{"formula": "ZrSHCl", "sg": "R3m", "xc": "optB86b-vdW", "electron effective mass [m₀]": 0.98}
{"formula": "CsSe3", "sg": "P-1", "case": "+2.4% uniaxial strain along [001], other dimensions held", "xc": "DFT-LDA", "electron effective mass [m₀]": 1.04}
{"formula": "theta-Al2O3", "case": "+1.2% [100] uniaxial strain", "xc": "r2SCAN meta-GGA", "electron effective mass [m₀]": 0.39}
{"formula": "AlLiSiGeO6", "sg": "P2, No. 3", "case": "+1% (010) biaxial strain", "xc": "LAK", "remark": "doubtful: the cell isn't fully relaxed", "electron effective mass [m₀]": 0.51}
{"formula": "Ca4K2RbCsAs4", "sg": "I4mm, No. 107", "xc": "DFT (PBEsol)", "electron effective mass [m₀]": 0.23}
{"formula": "Ba4GeBr10", "sg": "I4/m, No. 87", "xc": "GAM", "electron effective mass [m₀]": 1.71}
{"formula": "ordered Ga0.8Al0.2Sb", "sg": "Cm, No. 8", "xc": "r2SCAN meta-GGA", "electron effective mass [m₀]": 0.03}
{"formula": "Mg4MnCd3S4Te4", "sg": "Cm", "case": "+4.5% uniaxial strain along [010], other dimensions held", "xc": "DFT (PBEsol)", "electron effective mass [m₀]": 0.17}
{"formula": "C2H8Cl2N4S2Zn", "sg": "P-1, No. 2", "xc": "r2SCAN+D3(BJ)", "remark": "doubtful", "electron effective mass [m₀]": 4.32}
{"formula": "BiSr2CsO5", "sg": "Immm, No. 71", "xc": "LAK", "electron effective mass [m₀]": 0.56}
{"formula": "RhZrLiSi", "sg": "F-43m, No. 216", "xc": "r2SCAN meta-GGA", "electron effective mass [m₀]": 0.83}
{"formula": "Li2TlAsS4", "sg": "I-42m", "case": "+1% biaxial strain in the (100) plane", "xc": "SCAN", "electron effective mass [m₀]": 0.85}
{"formula": "AgPO3", "sg": "R-3, No. 148", "case": "at the lattice parameters of AgVO3", "xc": "DFT-LDA", "electron effective mass [m₀]": 0.24}
{"formula": "C4H9N", "sg": "P2_1/c, No. 14", "case": "sheared by +4.5% between the [100] and [010] axes", "xc": "r2SCAN+D3(BJ)", "remark": "doubtful: the cell may not be fully relaxed", "electron effective mass [m₀]": 1.27}
{"formula": "GaBN2", "sg": "P-4m2, No. 115", "case": "+2% [110] uniaxial strain", "xc": "SCAN+rVV10", "remark": "doubtful: the result may have an error that comes from the set-up or the analysis", "electron effective mass [m₀]": 0.46}
{"formula": "InCu7O4", "sg": "C2/m", "xc": "vdW-DF-cx", "electron effective mass [m₀]": 0.19}
{"formula": "hcp Ar", "sg": "P6_3/mmc, No. 194", "case": "external pressure of 1 GPa", "xc": "HSE06+D3", "electron effective mass [m₀]": 0.54, "measured": "Ar (solid, Fm-3m) at ambient pressure: electron mass = 0.45 m_e (from Wannier series of methyl iodide impurity, impurity absorption spectra)"}
{"formula": "C9H8BrNS", "sg": "P-1, No. 2", "xc": "r2SCAN+D3(BJ)", "remark": "doubtful", "electron effective mass [m₀]": 3.54}
{"formula": "Zn7Se5Te2", "sg": "R3m, No. 160", "xc": "r2SCAN meta-GGA", "electron effective mass [m₀]": 0.12}
{"formula": "Al2In4SbPAs4", "sg": "Cm", "xc": "HLE16", "electron effective mass [m₀]": 0.06}
{"formula": "Mg2LaZnAs3", "sg": "P63/mmc", "xc": "DFT (PBEsol)", "electron effective mass [m₀]": 0.42}
{"formula": "C3BrN", "sg": "P2_1/m, No. 11", "case": "external pressure of 4 GPa", "xc": "HSE06+D3", "electron effective mass [m₀]": 0.77}
{"formula": "Li2CsCl3", "sg": "P-4m2, No. 115", "xc": "r2SCAN+SOC", "electron effective mass [m₀]": 0.70}
{"formula": "MgSr2H6", "sg": "P-3m1, No. 164", "case": "[11-20] axis strained by +2%, remaining dimensions unchanged", "xc": "mBEEF", "remark": "doubtful", "electron effective mass [m₀]": 0.45}
{"formula": "BiLuO4", "sg": "I4_1/a, No. 88", "xc": "r2SCAN meta-GGA", "electron effective mass [m₀]": 0.30}
{"formula": "Rb3KCu2Sb2", "sg": "Pm", "case": "-3.6% uniaxial strain along [100], other dimensions held", "xc": "DFT (PBEsol)", "electron effective mass [m₀]": 0.44}
{"formula": "C2N2Se3", "sg": "Pnma", "case": "at 2 GPa", "xc": "DFT-LDA", "electron effective mass [m₀]": 0.59}
{"formula": "C8H2F4S4", "sg": "C2/m, No. 12", "case": "external pressure of 4.5 GPa", "xc": "r2SCAN+D4", "electron effective mass [m₀]": 1.84}
{"formula": "CdAl4SbAs3Se", "sg": "Pm", "case": "+1.5% biaxial strain in the (100) plane", "xc": "mBEEF", "electron effective mass [m₀]": 0.13}
{"formula": "SnHf5N8", "sg": "F-43m, No. 216", "xc": "DFT (PBEsol)", "electron effective mass [m₀]": 0.39}
{"formula": "ordered In0.25Sc0.75N", "sg": "R3m, No. 160", "case": "+1.2% (0001) biaxial strain", "xc": "r2SCAN meta-GGA", "electron effective mass [m₀]": 0.31}
{"formula": "Ag2Bi2ZrO4Se2", "sg": "I4/mmm", "xc": "DFT (PBEsol)", "electron effective mass [m₀]": 0.22}